Calculated properties

| Formula | Space group | System | Functional | Remark | Result | measured |
|---|---|---|---|---|---|---|
| Ra3Al3N5 | C2/c | - | DFT (r2SCAN) | - | volume 18 Å³ per atom | - |
| PdS2Cl6 | P-1 | (01-2) facet | r2SCAN+rVV10 | - | surface energy 0.2 J/m² | - |
| Nb3Al | P63/mmc | - | DFT (r2SCAN) | - | density 7.21 g/cm³; energy above competing phases 170 meV/atom; cohesive energy 5.81 eV/atom; states at Fermi level 1.29 per eV per atom | Nb3Al (Pm-3n): density 7.29 g/cm³ |
| β-Sr2SiO4 | - | - | DFT (r2SCAN) | - | formation energy -3.3 eV per atom | formation enthalpy -2329 kJ/mol (monoclinic) |
| SmMnSi | P4/nmm | - | DFT (r2SCAN) | 4f levels left out | theoretical band gap 0.0 eV | - |
| InGa7N8 | Cm | - | derived from AMSET without the carriers' screening of phonons (r2SCAN's bands fitted to HSE06's, with spin-orbit coupling), and from the phonons' Boltzmann equation (r2SCAN) | - | peak figure of merit with electrons at 900 K for the lattice scaled from 300 K 0.0156 | - |
| Mg2Cd3TeS4 | Cmc21 | - | DFT (r2SCAN) | - | theoretical band gap 2.1 eV | - |
| YRu3B2 | P6/mmm | (10-10) surface | DFT-PBEsol | - | surface energy 2.5 J/m² | - |
| GaS | R-3m | - | AMSET (on r2SCAN's bands) | - | mobility of electrons in the photodiode 92.2 cm²/(V s); mobility of holes in the photodiode 69.0 cm²/(V s) | - |
| Ca2FeSbO6 | P21/m | (101) facet | DFT (r2SCAN) | - | ionization potential 4.7 eV | - |
| Co4Ni3 | R3 | - | r2SCAN+rVV10 | - | net magnetic moment 1.3 μB per atom | - |
| Ga2TeSe | P-6m2 | - | r2SCAN+rVV10 | - | shear modulus 19 GPa; Young's modulus 46 GPa | - |
| La4CoNi | Pmc21 | - | DFT (r2SCAN) | - | mean linear thermal expansion at 300 K in the full quasi-harmonic approximation by r2SCAN 7.8 10⁻⁶/K; share of the positive part of the expansion at 300 K that modes with a negative Grüneisen parameter cancel, by r2SCAN 12 %; thermal stress on silicon for each kelvin (from the expansion by r2SCAN) 0.30 MPa/K | - |
| triclinic CuWO4 | P-1 | - | r2SCAN with the gap of HSE06, with independent particles | - | film's extinction coefficient k at 248 nm 0.26; film's refractive index n at 248 nm 2.52 | - |
| Li4Al3Cr3Sb2O16 | Cm | - | r2SCAN+U | - | net magnetic moment 0.0 μB per atom | - |
| Sb4AsTe7 | P-3m1 | - | r2SCAN+rVV10 | - | net magnetic moment 0.0 μB per atom | - |
| chalcopyrite AgGaSe2 | - | - | hybrid DFT (HSE06) | - | theoretical band gap 1.4 eV | band gap 1.8 eV (chalcopyrite, 298 K, direct) |
| MnGaGe | P4/nmm | - | DFT (r2SCAN) | - | width of the hyperbolic range of photon energy 0.00 eV; chroma C* 2; lightness L* 77; redness a* 0.00; yellowness b* -2; least plasma energy over polarisations 4.55 eV | - |
| Sr2Ca(PO4)2 | R-3m | - | hybrid DFT (HSE06) | - | theoretical least direct gap 7.53 eV; density 4.15 g/cm³; energy above competing phases 19 meV/atom | - |
| BaCrTeO6 | C2 | (021) facet | DFT (r2SCAN) | may be polar | surface energy 0.6 J/m² | - |
| double perovskite Sr2AlTaO6 | Fm-3m | - | DFT (r2SCAN) | - | theoretical Kane energy of the transition across the least direct gap 0.00 eV | - |
| cubic AlSb | - | - | G0W0@r2SCAN (with r2SCAN's spin-orbit coupling added) | - | theoretical excess of the least direct gap over the band gap by G0W0 with spin-orbit coupling 0.53 eV | - |
| LaPd3H6 | R3 | - | vdW-DF-cx | - | volume 10 Å³ per atom | - |
| SrCuScS3 | Cmcm | - | DFT (r2SCAN) | - | lattice thermal conductivity along a at 300 K by the Boltzmann equation in r2SCAN 4.04 W/(m K); lattice thermal conductivity along b at 300 K by the Boltzmann equation in r2SCAN 1.96 W/(m K); lattice thermal conductivity along c at 300 K by the Boltzmann equation in r2SCAN 2.15 W/(m K); free path beyond which half of the heat is carried at 300 K by the Boltzmann equation in r2SCAN 13.1 nm; mean lattice thermal conductivity with one isotope of each element at 300 K by the Boltzmann equation in r2SCAN 2.73 W/(m K); share of the heat-carrying phonons' scattering that is by four-phonon collisions at 300 K by the Boltzmann equation in r2SCAN 12.6 % | - |
| β-GaN | - | - | r2SCAN+rVV10 | - | bulk modulus 200 GPa | GaN (wurtzite, P63mc): bulk modulus 207 GPa (single crystal, X-ray diffraction) |
| ZnIn2SnP4 | I-42m | - | r2SCAN+rVV10 | - | lattice thermal conductivity along a at 300 K by the Boltzmann equation in r2SCAN 39.51 W/(m K); lattice thermal conductivity along b at 300 K by the Boltzmann equation in r2SCAN 39.51 W/(m K); lattice thermal conductivity along c at 300 K by the Boltzmann equation in r2SCAN 39.77 W/(m K); free path beyond which half of the heat is carried at 300 K by the Boltzmann equation in r2SCAN 459.4 nm; mean lattice thermal conductivity with one isotope of each element at 300 K by the Boltzmann equation in r2SCAN 42.15 W/(m K); share of the heat-carrying phonons' scattering that is by four-phonon collisions at 300 K by the Boltzmann equation in r2SCAN 21.3 % | - |
| Cd2SiTe4 | I-42m | - | vdW-DF3-opt2 | - | net magnetic moment 0.0 μB per atom | - |
| SrSc2Te4 | Pnma | - | DFT (r2SCAN) | - | net magnetic moment 0.0 μB per atom | - |
| Cu5Ge3 | P63/mcm | - | r2SCAN+rVV10 | - | density 8.03 g/cm³; energy above competing phases 212 meV/atom; cohesive energy 3.89 eV/atom; states at Fermi level 0.37 per eV per atom | - |
| Hg8Bi | I4/mmm | - | r2SCAN+rVV10, from the optical spectrum | - | plasma energy of the free electrons 4.93 eV | - |
| L21-Ni2TiAl | - | - | phonons alone in r2SCAN, at 300 K | - | mean free path of electrons at 300 K in r2SCAN, with any correction for spin-orbit coupling 2.5 nm; phonon-limited resistivity at 300 K in r2SCAN, with any correction for spin-orbit coupling 41.94 μΩ cm | - |
| Al2SiTe | I-42d | - | Boltzmann equation in the hybrid HSE06 | - | share of the lattice thermal conductivity that is tunnelling between modes at 300 K by the Boltzmann equation in HSE06 0.67 %; ratio of the best direction's lattice thermal conductivity to the worst's at 300 K by the Boltzmann equation in HSE06 1.09; lattice thermal conductivity in its worst direction at 300 K by the Boltzmann equation in HSE06 14.99 W/(m K); mean width of the phonons, as a share of their frequency, in HSE06 at 300 K 0.7 %; mean lattice thermal conductivity at 300 K by the Boltzmann equation in HSE06 15.93 W/(m K) | - |